Simulation summary

## monoclinic Ru₃Rh₂Co₂ (space group No. 12)
MACE-MPA-0 (machine-learned potential) results
cell volume per atom: 13.3 Å³/atom

## cubic Yb₂FeH₆ (space group No. 225)
r²SCAN results
remark: doubtful
orientationally averaged effective hole mass (harmonic average): 7.422 m₀

## tetragonal RuIn₃ (space group No. 136), biaxial ε∥ = -0.75%, (110) plane
GGA-PBEsol results
remark: doubtful: the gap is so narrow that the bands may be crossed or inverted
calculated minimum direct band gap: 0.509 eV

## trigonal WTeO₆ (space group No. 147)
r²SCAN results
energy at which optical absorption first reaches 10 per micrometre: 2.914 eV
optical reflectance for 589 nm light: 21.16 %
589 nm refractive index: 2.704
optical extinction coefficient at a wavelength of 589 nm: 0.001
193 nm refractive index: 1.263
optical extinction coefficient at a wavelength of 193 nm: 0.973

## hexagonal PdSe (space group No. 194)
r²SCAN results
stiffness matrix element C13: 99.49 GPa
stiffness matrix element C33: 172.4 GPa
stiffness matrix element C44: 12.56 GPa
Voigt-Reuss-Hill Poisson ratio ν_VRH: 0.462

## tetragonal ordered Mg₀.₄Zn₀.₆S (space group No. 119), same cell size and shape as Mg₂Cd₃S₅
HSE results
calculated minimum direct band gap: 2.982 eV

## ZrS (space group P4/nmm), -2% uniaxial strain along [100]
MACE-MPA-0 (machine-learned potential) results
energy difference ΔE with respect to the unstrained lattice: 3.090 meV per atom
uniaxial tensile stress (negative in compression): -2.728 GPa

## tetragonal PbSiP₂ (space group No. 122), same cell size and shape as CdSiP₂
HSE results
DOS near EF (about ±0.2 eV): 0.183 states/eV per atom

## tetragonal ordered PbHf₀.₅Ti₀.₅O₃ (space group No. 123)
mBJ results
orientationally averaged effective hole mass (harmonic average): 0.549 m₀

## rhombohedral Hg₃S₂Se (space group No. 160)
r2SCAN0 results
calculated minimum direct band gap: 0.841 eV

## Co3PtPd3Al (space group C2/c)
HSE results
remark: doubtful: it includes the strain energy of another functional's geometry
heat of formation: -0.43 eV per atom

## SnS2 (space group R-3m), at 3 GPa
TASK results
orientationally averaged effective hole mass (harmonic average): 0.596 m₀

## TaRhCo2 (space group P4/mmm), -2% biaxial strain in the (100) plane
r²SCAN results
DOS near EF (about ±0.2 eV): 0.688 states/eV per atom
⟨vF⟩: 3.420 10⁵ m/s
energy difference ΔE with respect to the unstrained lattice: 14.62 meV per atom
mean in-plane normal stress in the tension-positive convention: -9.246 GPa

## tetragonal VAg₆In (space group No. 123)
GGA-PBEsol results
remark: not the ground state; without LO-TO splitting
highest optical phonon frequency at Γ: 190 cm^-1

## chalcopyrite CdSnP2 (space group I-42d), +5.4% shear strain between [110] and [001]
r²SCAN results
effective mass of electrons: 0.07 m₀
experiment: unstrained CdSnP2 (I-42d): electron mass 0.035 m_e (density-of-states)

## orthorhombic Pb₃SeTe₂ (space group No. 65), at 4 GPa
HSE results
calculated electronic band gap: 0.00 eV

## tetragonal CsSrBi (space group No. 129), at 3 GPa
mBJ results
energy at which optical absorption first reaches 10 per micrometre: 2.487 eV
optical reflectance for 589 nm light: 26.79 %
589 nm refractive index: 3.145
optical extinction coefficient at a wavelength of 589 nm: 0.030
193 nm refractive index: 0.880
optical extinction coefficient at a wavelength of 193 nm: 1.304

## monoclinic Y₆As₂Sb₃Bi (space group No. 12), biaxial ε∥ = -1.5%, (001) plane
HSE results
DOS near EF (about ±0.4 eV): 0.096 states/eV per atom

## CsCl-type AgLa
optB88-vdW results
remark: doubtful: the average over energy may be far from the value at the Fermi level itself, and can even change the other way
DOS near EF (about ±0.2 eV): 1.115 states/eV per atom

## C18H10Cl2 (space group P-1), at 4 GPa
GW (G0W0 from PBE) results
calculated minimum direct band gap: 2.110 eV

## tetragonal NiPd₅Si₃ (space group No. 119)
r2SCAN+rVV10 results
heat of formation: -0.56 eV per atom

## trigonal Mo₂CoNi₂Si₄ (space group No. 156)
HSE results
heat of formation: 0.01 eV per atom

## hexagonal GeS₂ (space group No. 194)
rev-vdW-DF2 results
DOS near EF (about ±0.2 eV): 0.405 states/eV per atom
relative energy vs. the P3121 polymorph: 318.4 meV per atom

## orthorhombic ordered W₀.₇₅Mo₀.₂₅N (space group No. 25)
PET-OMAD-S (machine-learned potential) results
cell volume per atom: 10.0 Å³/atom

## tetragonal Sc₅MnPd₄ (space group No. 123), ferromagnetic (110) planes stacked antiferromagnetically
GGA-PBEsol results
DOS near EF (about ±0.4 eV): 0.877 states/eV per atom

## monoclinic ordered Hf₁.₅Ti₂.₅C₂SO (space group No. 6)
MACE-MPA-0 (machine-learned potential) results
arithmetic mean of the Voigt and Reuss shear moduli: 110.3 GPa
E_VRH: 275.9 GPa
Voigt-Reuss-Hill Poisson ratio ν_VRH: 0.251
longitudinal sound velocity vl (polycrystalline): 6.545 km s⁻¹
transverse acoustic velocity vT in polycrystalline form: 3.775 km s⁻¹
Debye temperature ΘD from the average sound velocity: 540.2 K

## SrCaAu2Pb2 (space group P-3m1)
PET-OMat-S (machine-learned potential) results
cell volume per atom: 27.5 Å³/atom

## orthorhombic TaPtGe (space group No. 62)
PET-OMat-S (machine-learned potential) results
heat of formation: -0.42 eV per atom

## PbZn7O8 (space group P3m1)
LAK results
calculated minimum direct band gap: 2.649 eV

## orthorhombic Ag₃Cu (space group No. 59)
HISS results
cell volume per atom: 16.4 Å³/atom

## trigonal Ca₂Al₂Te₅ (space group No. 164), biaxial ε∥ = -0.8%, (0001) plane
HSE06+D3 results
strain perpendicular to the (0001) plane: 0.568 %

## MoRuCo4 (space group F-43m)
r²SCAN results
remark: doubtful
cell volume per atom: 12.0 Å³/atom